{"formula": "monoclinic InGaCl2Br2", "sg": "C2/m", "case": "ε_biax = -2% in the (100) plane", "xc": "DFT (LDA)", "total energy per atom referenced to zero strain [meV atom⁻¹]": 4.059, "mean biaxial stress (tension positive) [GPa]": -1.355}
{"formula": "Ge5STe4", "sg": "Cm", "case": "+1.2% biaxial strain in the (001) plane", "xc": "DFT-PBEsol", "total energy per atom referenced to zero strain [meV atom⁻¹]": 1.440, "mean biaxial stress (tension positive) [GPa]": 0.885}
{"formula": "tetragonal Hg3ZnTe4", "sg": "P-4m2", "case": "ε_biax = +2.4% in the (001) plane", "xc": "DFT-r2SCAN", "total energy per atom referenced to zero strain [meV atom⁻¹]": 4.512, "mean biaxial stress (tension positive) [GPa]": 0.960}
{"formula": "rhombohedral Hf2Ti2C3N", "sg": "R-3m", "case": "ε_biax = +1% in the (0001) plane", "xc": "PET-OMat-S (machine-learned potential)", "total energy per atom referenced to zero strain [meV atom⁻¹]": 3.524, "mean biaxial stress (tension positive) [GPa]": 4.968}
{"formula": "orthorhombic SiGe", "sg": "Ama2", "case": "+1.6% axial strain along [100] at fixed cross-section", "xc": "DFT (LDA)", "total energy per atom referenced to zero strain [meV atom⁻¹]": 2.818, "uniaxial stress (tension positive) [GPa]": 2.700}
{"formula": "monoclinic Ba2BiTaO6", "case": "ε_biax = +1% in the (001) plane", "xc": "DFT-PBEsol", "total energy per atom referenced to zero strain [meV atom⁻¹]": 1.696, "mean biaxial stress (tension positive) [GPa]": 1.833}
{"formula": "tetragonal SrHfO3", "case": "ε_biax = -2.25% in the (001) plane", "xc": "MACE-MPA-0+D3(BJ) (machine-learned potential)", "total energy per atom referenced to zero strain [meV atom⁻¹]": 13.58, "mean biaxial stress (tension positive) [GPa]": -7.352}
{"formula": "trigonal Mg2ZnO3", "sg": "P-3m1", "case": "ε_biax = -1.2% in the (0001) plane", "xc": "MACE-MPA-0 (machine-learned potential)", "total energy per atom referenced to zero strain [meV atom⁻¹]": 3.117, "mean biaxial stress (tension positive) [GPa]": -4.326}
{"formula": "orthorhombic SnPb3Se4", "sg": "Cmmm", "case": "ε_biax = +1.5% in the (001) plane", "xc": "CHGNet 0.3.0 (machine-learned potential)", "total energy per atom referenced to zero strain [meV atom⁻¹]": 1.032, "mean biaxial stress (tension positive) [GPa]": 0.385}
{"formula": "Ga5AlSb6", "sg": "C222", "case": "-3% biaxial strain in the (001) plane", "xc": "PET-MAD-S 1.6 (machine-learned potential)", "total energy per atom referenced to zero strain [meV atom⁻¹]": 12.58, "mean biaxial stress (tension positive) [GPa]": -2.475}
{"formula": "orthorhombic VTa2NbC4", "sg": "Pmm2", "case": "uniaxially strained by -2.25% along [100]", "xc": "PET-OMAD-S (machine-learned potential)", "total energy per atom referenced to zero strain [meV atom⁻¹]": 6.472, "uniaxial stress (tension positive) [GPa]": -8.956}
{"formula": "anatase-type SnO2", "sg": "I4_1/amd", "case": "ε_biax = +1.2% in the (001) plane", "xc": "PET-OMat-S (machine-learned potential)", "total energy per atom referenced to zero strain [meV atom⁻¹]": 2.633, "mean biaxial stress (tension positive) [GPa]": 2.463}
{"formula": "wurtzite GaN", "case": "uniaxially strained by +0.5% along [11-20]", "xc": "DFT-PBEsol", "total energy per atom referenced to zero strain [meV atom⁻¹]": 0.270, "uniaxial stress (tension positive) [GPa]": 1.422}
{"formula": "tetragonal CrO", "sg": "P4_2/mmc", "case": "ε_biax = -0.8% in the (001) plane", "xc": "CHGNet 0.3.0 (machine-learned potential)", "total energy per atom referenced to zero strain [meV atom⁻¹]": 0.710, "mean biaxial stress (tension positive) [GPa]": -1.116}
{"formula": "orthorhombic BaSrZrTiO6", "sg": "Pmm2", "case": "uniaxially strained by -0.75% along [001]", "xc": "vdW-DF-C09", "total energy per atom referenced to zero strain [meV atom⁻¹]": 0.554, "uniaxial stress (tension positive) [GPa]": -1.731}
{"formula": "WC-type WN", "case": "uniaxially strained by +3.6% along [1-100]", "xc": "DFT-r2SCAN", "remark": "doubtful", "total energy per atom referenced to zero strain [meV atom⁻¹]": 21.91}
{"formula": "WS2", "sg": "P63/mmc", "case": "+2% biaxial strain in the (0001) plane", "xc": "r²SCAN+D3(BJ)-ATM", "total energy per atom referenced to zero strain [meV atom⁻¹]": 13.50, "mean biaxial stress (tension positive) [GPa]": 5.760}
{"formula": "tetragonal ZrTiO4", "sg": "I-4m2", "case": "ε_biax = -1% in the (001) plane", "xc": "MACE-MPA-0+D3(BJ) (machine-learned potential)", "total energy per atom referenced to zero strain [meV atom⁻¹]": 2.085, "mean biaxial stress (tension positive) [GPa]": -2.546}
{"formula": "stannite Cu2MnSnS4", "case": "+1.5% biaxial strain in (100), no Poisson relaxation", "xc": "PET-OMat-S (machine-learned potential)", "total energy per atom referenced to zero strain [meV atom⁻¹]": 3.920, "mean biaxial stress (tension positive) [GPa]": 1.974}
{"formula": "tetragonal PtNiSi2", "sg": "P4mm", "case": "+3% axial strain along [100] at fixed cross-section", "xc": "PET-OMat-S (machine-learned potential)", "total energy per atom referenced to zero strain [meV atom⁻¹]": 6.373, "uniaxial stress (tension positive) [GPa]": 5.085}
{"formula": "monoclinic TaW", "sg": "P2/m", "case": "+1% axial strain along [100] at fixed cross-section", "xc": "EAM (force field)", "total energy per atom referenced to zero strain [meV atom⁻¹]": 2.076, "uniaxial stress (tension positive) [GPa]": 3.895}
{"formula": "tetragonal AgY2Ge2", "sg": "P4/mbm", "case": "ε_biax = -1% in the (100) plane", "xc": "DFT-PBE", "total energy per atom referenced to zero strain [meV atom⁻¹]": 2.143, "mean biaxial stress (tension positive) [GPa]": -1.432}
{"formula": "tetragonal PbTiO3", "sg": "P4mm", "case": "+2.4% biaxial strain in the (001) plane", "xc": "PET-MAD-S 1.6 (machine-learned potential)", "total energy per atom referenced to zero strain [meV atom⁻¹]": 6.650, "mean biaxial stress (tension positive) [GPa]": 3.607}
{"formula": "rhombohedral ScInGa2O6", "sg": "R3", "case": "+1.5% biaxial strain in (0001), no Poisson relaxation", "xc": "DFT-r2SCAN", "total energy per atom referenced to zero strain [meV atom⁻¹]": 7.439, "mean biaxial stress (tension positive) [GPa]": 7.324}